* amorphous oxide of In and Zn in the atomic ratio 1:2, Zn atom (bonded to 4 O at 1.95 to 2.01 Å), no defects, quench #6: HSE06 on r2SCAN geometries (remark: such values missed their lab check; a learned potential made the glass; the sign means little, as η is near 1) ⁶⁷Zn quadrupolar coupling constant C_Q 6.1 MHz
* pristine (111) facet of Ag, ordered monolayer of the carboxylic acid C12H24O2 (R-COOH → RCOO* + ½ H2, R = undecyl), 3.97 molecules/nm², 2 per cell: rev-vdW-DF2 (remark: not checked against measurements) energy of reaction per attached molecule starting from the unfunctionalised substrate and the gas (negative if downhill) -1.06 eV, monolayer formation energy per unit area from the uncoated surface and the gas (negative if favourable) -4.2 eV/nm², φ (uncoated substrate) 4.78 eV
* initially bare W(110), after adding 14.2 F per nm², one impact of a neutral 25 eV Ar atom, incident along the normal, aimed at a point 0.1 Å from the middle of the widest gap between the top atoms, on a line that passes 1.92 Å from F 1.6 Å above the top and 1.74 Å from F 1.2 Å above the top, slab at 0 K, depths below the host's highest atom, negative above it: r2SCAN molecular dynamics (remark: one trajectory, not a mean) kinetic energy of the projectile at t = 1.2 fs 25.01 eV, kinetic energy of the projectile at t = 7.1 fs 24.88 eV, kinetic energy of the projectile at t = 13 fs 23.92 eV, kinetic energy of the projectile at t = 19 fs 20.73 eV, kinetic energy of the projectile at t = 26.8 fs 13.07 eV, kinetic energy of the projectile at t = 32.8 fs 3.03 eV
* amorphous indium gallium zinc oxide with an atomic ratio of In:Ga:Zn = 1:3:6, O atom (bonded to 1 Ga and 2 Zn; to 1 Ga and 3 Zn without the defect; 2.75 Å from the defect) at an O vacancy with one H 3.7 Å away (charge -1; as H on metal; the missing O was bonded to 1 Ga and 3 Zn; the metals nearest to the vacant site are Ga at 1.3 Å, Ga at 1.7 Å, Zn at 2.3 Å, Zn at 3.3 Å and Zn at 3.4 Å): LAK on r2SCAN geometries (remark: such values missed their lab check; a learned potential made the glass; metals trap two of the electrons, and in HSE06 such forms are almost never as stable as charge +1) ¹⁷O quadrupole coupling constant (C_Q) 5.51 MHz
* OH adlayer on Al-terminated NiAl(100), supercell area of 1.0 nm²: rev-vdW-DF2 electron work function at a surface coverage of 14.1 nm⁻² 3.68 eV, mean net charge per adsorbate from Bader analysis, coverage 14.1 per nm² -0.87 e
* baddeleyite-type HfO$_{2}$, O interstitial adjacent to a Nb dopant on a Hf site, charge 0, spin 1/2, about C1 symmetry, nucleus: Nb with 7 O at 1.93 to 2.33 Å, part of the defect, 3.66 Å from the atom with the most spin: PBEsol on HSE06 geometries (remark: this charge is never the stable one) Voronoi atomic spin population ρ 0.000 electrons
* θ-Al2O3 in C2/m, vacancy of Al next to interstitial H, charge 0, C1 symmetry, local vibrational mode: the only one, mainly a stretch of O-H: HSE06 at r2SCAN's lattice ν$_{harm}$ 3778 cm⁻¹
* Al in Fm-3m, randomly placed Sn atoms on Al sites, 5.8 per 100 lattice sites: PBEsol D$_{calc}$ 3.18 g/cm^3, (V − V$_{perfect}$)/V$_{perfect}$ at equal number of lattice sites (uncertainty ≥ 0.5 pp) 3.9 %
* bare Ru(0001), C atom (bonded to 3 H and Hf, and to 3 Ru of the surface) of intact adsorbed Hf(MeCp)2Me(OMe), coverage 0.63 per nm²: RPBE ΔSCF on r2SCAN+rVV10 geometries (remark: its lab check passed, but had no case like this; partly dissociated, with a bond stretched by over 18%; at best metastable, as a reacted form is lower) C 1s core-level binding energy relative to E$_{F}$ (calibrated against one experimental peak) 284.73 eV
* hexagonal TiSi$_{2}$ in P6$_{2}$22, No. 180, C40-type, sheared along [$\bar{1}$2$\bar{1}$0] on the (0001) plane, remaining stresses relaxed to zero: r2SCAN (remark: not checked against measurements; in r2SCAN an instability sets in before the peak) engineering shear strain γ$_{m}$ corresponding to the stress maximum 27 %
* reaction Al(N(CH3)2)2(dmap)* → Al(N(CH3)2)(dmap)* + N(CH3)2* on Al/Cu-terminated η2-CuAl(001) (axes b < c < a), dmap: 1-dimethylamino-2-propoxide: harmonic transition-state theory on rev-vdW-DF2 (remark: this method missed its lab check on barriers) log10 of the rate constant of the forward reaction in s⁻¹ at 200 °C 1.0, log10 of the rate constant of the forward reaction in s⁻¹ at 300 °C 3.4, log10 of the rate constant of the forward reaction in s⁻¹ at 400 °C 5.0, log₁₀(k_−1/s⁻¹), reverse step, per site with θ = 1 for each reacting adsorbate, T = 300 °C 3.1, log10 of the reaction probability per incident gas molecule at 300 °C 0.0
* isolated graphene monolayer, one impact of a neutral 50 eV Ar atom, normally incident, aimed 0.76 Å from one top-layer C atom and 0.86 Å from another, substrate temperature 0 K, depths relative to the highest substrate atom, negative above it: r2SCAN molecular dynamics (remark: one trajectory, not a mean) kinetic energy of the substrate at t = 29.4 fs 19.08 eV, kinetic energy of the substrate at t = 43.2 fs 14.91 eV, kinetic energy of the substrate at t = 73.1 fs 13.72 eV, kinetic energy of the substrate at t = 101.5 fs 15.01 eV, kinetic energy of the substrate at t = 133.1 fs 15.48 eV, kinetic energy of the substrate at t = 153.3 fs 16.94 eV
* hydroxylated (101) face of α-cristobalite SiO$_{2}$ with 4.9 OH nm⁻² present as single silanols, gain peak (mostly the bend of OH bonded to Hf and Si) in the infrared difference spectrum (after less before, reacting groups only, field normal to the surface, 20 cm-1 line width) of the step O-HfI3* + H2S → O-HfI2(SH)* + HI (earlier: HfI4 binds at O-H and loses I as HI), 1.6 nm² surface cell: r2SCAN+rVV10 (remark: not checked against measurements; the product may have lower forms) gain in integrated IR intensity per cell, taken as that of one line of matching height 170 km/mol
* elementary step Mo(PF$_{3}$)$_{6}$* → Mo(PF$_{3}$)$_{5}$* + PF$_{3}$* on Mo(110) at an I precoverage of 3.4 nm⁻², supercell area of 1.75 nm²: rev-vdW-DF2 (remark: this method missed its lab check on clean surfaces' barriers; a ligand is bound by another atom than usual; the barrier may be too high, as the path starts above the reactants' lowest state; only an estimate, as no saddle converged) intrinsic activation energy of the surface step, from the adsorbed reactant 1.88 eV
* orthorhombic ZrSi$_{2}$ in Cmcm, No. 63, migration of the Cl interstitial, Cl sitting on an Si site, Si displaced, lowest-diffusivity direction, parallel to [010]: r2SCAN + harmonic transition-state theory (remark: not checked against measurements; one saddle of the network is mostly a move of host atoms, with an assumed prefactor; most of the impurity would be trapped at vacancies, so a measured diffusivity would be lower; reaching this path from the most stable site may cost more) log₁₀[D(100 °C)/(m² s⁻¹)] -40.6, log₁₀[D(400 °C)/(m² s⁻¹)] -25.7, log₁₀[D(800 °C)/(m² s⁻¹)] -18.9, activation energy for diffusion from the Arrhenius slope at 400 °C 2.46 eV, log10 D$_{0}$ (D$_{0}$ in m²/s, T = 400 °C) -7.3
* elementary step AlH(CH$_{3}$)$_{2}$* → AlH(CH$_{3}$)* + CH$_{3}$* over the Al termination of RuAl(100) in the presence of preadsorbed fluorine (13.0 atoms/nm²), supercell area of 1.07 nm²: rev-vdW-DF2 (remark: this method missed its lab check on clean surfaces' barriers; a bond is so stretched that an adsorbate may be little more than its pieces; the layer rearranges into a higher form than its reference, and a lower one may exist; the surface itself rearranges; the barrier may be too high, as the path starts above the reactants' lowest state; the saddle has no imaginary mode on a rigid slab; the saddle is mainly another motion than the bond's breaking) reverse activation barrier from the separately adsorbed products 3.05 eV
* amorphous oxide of In and Zn in the atomic ratio 1:5, Zn atom (bonded to 4 O; 3.25 Å from the defect) at interstitial H (charge -1; as H on metal; nearest metals Zn at 1.6 Å, Zn at 1.7 Å, Zn at 2.9 Å, Zn at 3.2 Å and Zn at 3.2 Å): LAK on r2SCAN geometries (remark: such values missed their lab check; a learned potential made the glass; usually not the lowest form at this charge; includes a lasting rearrangement of the glass) ⁶⁷Zn quadrupolar coupling constant C_Q 27.6 MHz
* NbAs in I41md, free-standing 0.68 nm thick (112) film, 6 atomic layers, unlike faces with the top one Nb-terminated, with 3.2 O atoms/nm² adsorbed in an ordered layer on the top face: RPBE on rescaled r2SCAN geometries (remark: this method missed its lab check on elements' work functions) WF (avg. of top and bottom faces) 4.41 eV
* Co in P63/mmc, in biaxial tension in (10-10), equal strains in the plane, free along its normal: RPBE (remark: past the first instability in PBEsol) true stress averaged over the two in-plane directions at ε$_{biax}$ = 8% 17.0 GPa, true stress averaged over the two in-plane directions at ε$_{biax}$ = 8.5% 17.2 GPa, true stress averaged over the two in-plane directions at ε$_{biax}$ = 9% 17.0 GPa, true stress averaged over the two in-plane directions at ε$_{biax}$ = 9.2% 15.0 GPa, true stress averaged over the two in-plane directions at ε$_{biax}$ = 9.5% 15.4 GPa, true stress averaged over the two in-plane directions at ε$_{biax}$ = 10% 16.0 GPa
* Si dangling bond back-bonded to three Si atoms near the HfSiO$_{4}$/Si(001) interface, 0.5 Å into the Si from interface 2, the lower (001) face of Si against HfSiO4, total charge 0, reaction: Si-Cl + H2O → Si-OH + HCl: RPBE (remark: one path at one site in one model; not checked against measurements) energy change of the reaction (products minus reactants) 1.18 eV
* SiH$_{3}$Cl* → SiH$_{2}$Cl* + H* step on Co/Si-terminated CoSi(100) carrying 1.3 preadsorbed N,N'-diisopropylacetamidinate (iPr-amd) ligands per nm², 1.56 nm² cell, iPr-amd: N,N'-diisopropylacetamidinate: rev-vdW-DF2 (remark: this method missed its lab check on clean surfaces' barriers; it may split as it lands) intrinsic activation energy of the surface step, from the adsorbed reactant 0.29 eV
* Hf0.5Zr0.5O2/SiO2 on Si(001), O vacancy (charge 0; 0.1 Å into the amorphous Hf0.5Zr0.5O2 from the SiO2/Hf0.5Zr0.5O2 interface nearest the channel's lower face; nearest its centre are Si at 1.3 Å, Zr at 2.0 Å and O at 2.4 Å) in a stack: PBEsol on HSE06 geometries (remark: atoms' shifts narrowly missed their lab check; one small model of the interface) defect-induced Si 2p XPS binding energy shift in the initial-state approximation for the one atom of the lower-valued of 2 types located 3.5 Å from the center of the defect -0.13 eV, initial-state Si 2p BE shift due to the defect for the atom with the higher of 2 distinct values 3.5 Å from its center 0.00 eV, change in initial-state O 1s binding energy caused by the defect at one atom 3.6 Å from its centre -0.10 eV, change in initial-state O 1s binding energy caused by the defect at one atom 3.7 Å from its centre -0.09 eV, change in initial-state Si 2p binding energy caused by the defect at one atom 3.8 Å from its centre -0.16 eV
* zinc-blende GaP in F-43m, Si on Ga's site next to Si on Ga's site, charge +1, spin 1/2, about C2v symmetry, nucleus: P with 4 Ga at 2.34 to 2.36 Å, 5.9 Å from the atom with the most spin, mean of 2 alike: r2SCAN on HSE06 geometries Voronoi atomic spin population ρ 0.023 electrons
* 4H-SiC in P63mc, Be on Si's site next to interstitial F, 4H polytype, charge -1, C1 symmetry, local vibrational mode: the 4th highest of 5, mostly of atoms other than the defect's F and Be, in a phonon gap: r2SCAN fractional contribution to the mode kinetic energy from a C neighbour 1.84 Å away from the Be of the defect 0.46, fractional contribution to the mode kinetic energy from a C neighbour 1.80 Å away from the Be of the defect 0.08, fractional contribution to the mode kinetic energy from a C neighbour 1.45 Å away from the F of the defect 0.05, fractional contribution to the mode kinetic energy from a C neighbour 1.87 Å away from the Be of the defect 0.04, KE(defect Be)/KE(mode) 0.03